Simulation summary

HfMoN2 (P-6m2) / TPSS / density of states within about 0.4 eV of the Fermi energy: 0.283 states/eV per atom
orthorhombic FeCo$_3$ (Pmm2) / DFT-PBEsol / density of states within about 0.4 eV of the Fermi energy: 1.236 states/eV per atom / spin polarisation near the Fermi level: -47.95 % / largest on-site spin moment: 2.474 Bohr magnetons
hexagonal Mn$_2$SbAs (P$\bar{6}$m2), 3 + 3 superlattice / DFT-PBEsol / density of states within about 0.4 eV of the Fermi energy: 0.802 states/eV per atom / spin polarisation near the Fermi level: -30.62 % / largest on-site spin moment: 2.709 Bohr magnetons
tetragonal Th$_2$SiGeTe$_2$ (P4/nmm), 2 + 2 superlattice / SCAN (remark: doubtful) / density of states within about 0.4 eV of the Fermi energy: 0.221 states/eV per atom
orthorhombic Sc$_2$ZrAs$_2$S$_2$ (Pmmm) / DFT-PBE / density of states within about 0.4 eV of the Fermi energy: 0.378 states/eV per atom
orthorhombic YMnCo (Imma) / DFT-r2SCAN / density of states within about 0.4 eV of the Fermi energy: 0.729 states/eV per atom / spin polarisation near the Fermi level: -30.29 % / largest on-site spin moment: 3.022 Bohr magnetons
tetragonal SrScSi$_4$ (I$\bar{4}$m2) / DFT-PBEsol / density of states within about 0.4 eV of the Fermi energy: 0.376 states/eV per atom
monoclinic Ta$_2$Zr$_2$Si$_3$Ge (Pm) / DFT (LDA) / density of states within about 0.4 eV of the Fermi energy: 0.461 states/eV per atom